Simulation summary

1. SiO2 on a Si(110) substrate, Si dangling bond (backed by three Si, a centre of the Pb family) near the interface, z = 0.8 Å into Si, with z = 0 at interface 2: HSE06 hybrid DFT (remark: one site in one model; one charge is only metastable; this method failed its lab check) transition level above valence band of Si (0/-1) 1.14 eV
2. Si(110) topped by SiO2 and then HfO2, Si dangling bond (backed by three Si, a centre of the Pb family) near the interface, 0.8 Å deep in Si, interface 1, top SiO2/Si(110) interface: HISS (remark: one site in one model; the same calculation in HSE06 failed its lab check) transition level above valence band of Si (+1/0) 0.24 eV, transition level above valence band of Si (0/-1) 1.23 eV
3. vacant O site with H introduced at the defect near the boundary between HfO2 and (001)-oriented Si, 0.3 Å into the amorphous HfO2 from interface 1, the upper (001) face of Si against HfO2: HISS (remark: one site in one model; the passivant doesn't stay bonded at the defect; its depth differs with its charge; the same calculation in HSE06 missed its lab check) transition level above valence band of Si (+1/-1) 1.40 eV
4. near-interface Si vacancy in Si3N4/Si(001), z = 3.8 Å into Si, with z = 0 at interface 1: HISS (remark: one site in one model; the defect moves or rebonds away from this site; includes a wider rearrangement of the stack; the carrier is trapped on other atoms nearby; the same calculation in HSE06 missed its lab check) transition level above valence band of Si (0/-1) 0.86 eV, transition level above valence band of Si (-1/-2) 1.30 eV
5. interstitial H near the interface of Hf0.5Zr0.5O2/SiO2 on Si(001), 0.3 Å into the amorphous SiO2 from interface 4, the lower (001) face of Si against SiO2, bonded to 1 O at charge +1, bonded to 1 Si at charge -1: TASK (remark: one site in one model; a metastable level in HSE06; the same calculation in HSE06 missed its lab check) transition level above valence band of Si (+1/0) 0.72 eV
6. Si dangling bond (Si_3≡Si•) with added Cl near the Al2O3/Si(001) interface, 0.9 Å deep in Si, interface 1, top Al2O3/Si(001) interface: r2SCAN meta-GGA (remark: one site in one model; one charge is only metastable; a lower structure may be missing; the passivant doesn't stay bonded at the defect; the defect moves or rebonds away from this site; the same calculation in HSE06 missed its lab check) transition level above valence band of Si (-1/-2) 1.02 eV
7. regular Si-Si bond with added H near the interface of Si4O5N2 on Si(001), z = 1.0 Å into Si, with z = 0 at interface 1: TASK (remark: one site in one model; one charge is only metastable; the defect moves or rebonds away from this site; the same calculation in HSE06 missed its lab check) transition level above valence band of Si (0/-1) 1.03 eV